Calculations on the strontium ruthenium phosphide SrRu2P2 (I4/mmm) with GGA-PBEsol yield a D(E) averaged from about 0.4 eV below to about 0.4 eV above E_F of 0.344 states/eV per atom.
With revTPSS, we obtain for the calcium zirconium tin phosphide Ca2ZrSnP4 (P2/m) a D(E) averaged from about 0.4 eV below to about 0.4 eV above E_F of 0.275 states/eV per atom.
Calculations on Rb2Ba3Cu2Sb2S10 (C2/m) with HSEsol yield a computed largest eigenvalue gap in the neighborhood of the Fermi level of 2.325 eV and a computed highest occupied to lowest unoccupied eigenvalue gap of 2.325 eV.
With PET-OMat-S (machine-learned potential), we obtain for the Co-Ni-Ag compound Co3Ni2Ag3 (Cmmm) (remark: doubtful: the cell and its end members may not have kept one structure) a Ni5Ag3–Co5Ag3 mixing energy (Cmmm endmembers as reference) of 17.09 meV/atom.
With PBEsol+DMFT, we obtain for the (100) facet of Fe-Ir-Rh compound FeIr2Rh (I4/mmm) (3.8 Å thin film) a computed energy band gap of 0.00 eV.
With HSE, we obtain for I substituting for Br (site 1 of 2) in Ag2SnGeBr6 (R3) (1 in 18) a computed largest eigenvalue gap in the neighborhood of the Fermi level of 3.375 eV and a computed highest occupied to lowest unoccupied eigenvalue gap of 3.375 eV.
Calculations on the neutral point defect V(Te) (site 1 of 3) in Sb2STe2 (P-1) (30-atom supercell) with MS0 yield a computed largest eigenvalue gap in the neighborhood of the Fermi level of 0.230 eV and a computed highest occupied to lowest unoccupied eigenvalue gap of 0.230 eV.
With SG4, we obtain for the neutral point defect V(Rh) in Nb-Rh-Zn compound NbRh2Zn (I4/mmm) (supercell size: 32 atoms, reference: pure elements) (remark: doubtful: it includes the strain energy of another functional's geometry) an E_f of 2.81 eV.
With r²SCAN, we obtain for the magnesium zinc oxide MgZnO2 (Pmc2_1) a unit-cell edge length a of 3.260 Å, a b of 11.25 Å and a length of lattice vector c of 5.152 Å.
With SOGGA11, we obtain for the point defect Pb(In) (site 2 of 2) in Ti-Ag-In compound Ti12AgIn3 (P4/mmm) (sublattice concentration 1/6) (remark: doubtful: it includes the strain energy of another functional's geometry) a ΔE_sub of -0.13 eV.
Calculations on Al substituting for B (site 2 of 2) in HgB4O7 (Pmn21) (1 in 16) with HSE12s (remark: doubtful) yield a computed largest eigenvalue gap in the neighborhood of the Fermi level of 3.781 eV.
With GGA-PBEsol, we obtain for the Mg-Pd-Au-Zn compound Mg3Pd5AuZn3 (Imm2) a computed energy band gap of 0.00 eV.
Calculations on the Ti-Mo-Pt compound Ti3MoPt (Cmcm) with mBEEF (remark: doubtful: it includes the strain energy of another functional's geometry) yield a formation enthalpy of -0.61 eV atom⁻¹.
Calculations on the point defect Mo(W) in chromium hafnium tungsten carbide Cr2Hf2WC5 (R-3m) (sublattice concentration 1/4) with PBEsol+DMFT yield a largest paramagnetic-state d-shell local moment at long times of 1.579 Bohr magnetons and an instantaneous d-shell moment (maximum over sites) of 2.379 Bohr magnetons.
With GGA-PBEsol, we obtain for Li substituting for Si in Mn3Si (Fm-3m) (1 in 8) (remark: doubtful) a D(E) averaged from about 0.4 eV below to about 0.4 eV above E_F of 0.957 states/eV per atom, a spin polarization near the Fermi level of 68.16 %, a net μ_spin per cell of 5.378 Bohr magnetons and a maximum site-projected spin moment of 2.348 Bohr magnetons.
Calculations on the point defect Pd(Al) in chalcopyrite copper aluminium ditelluride (sublattice concentration 1/8) with r²SCAN (remark: doubtful) yield a ΔE_sub of 1.52 eV.